Relaxed structures from a DFT study of the gas-phase protolysis Sc(OH)Cl2 + H2O → Sc(OH)2Cl + HCl

They can include metastable forms and fragments. Learned potentials proposed many of the starting structures.

A free molecule (2 Cl, 1 H, 1 O and 1 Sc atoms, singlet), relaxed in ωB97X-D3(BJ):
5
pbc="F F F"
Sc 0.307 -0.359 -0.005
Cl 2.499 0.035 -0.566
Cl -0.421 -2.469 0.532
O -0.882 1.032 0.015
H -1.503 1.76 0.025

The reactants' complex (2 Cl, 3 H, 2 O and 1 Sc atoms, singlet), relaxed in ωB97X-D3(BJ):
8
pbc="F F F"
Sc -0.081 -0.643 0.248
Cl 0.658 -1.755 -1.659
Cl 1.375 -0.407 2.05
O -1.886 -0.654 0.601
H -2.813 -0.744 0.819
O 0.558 1.305 -0.583
H 1.233 1.711 -0.018
H 0.956 1.187 -1.459
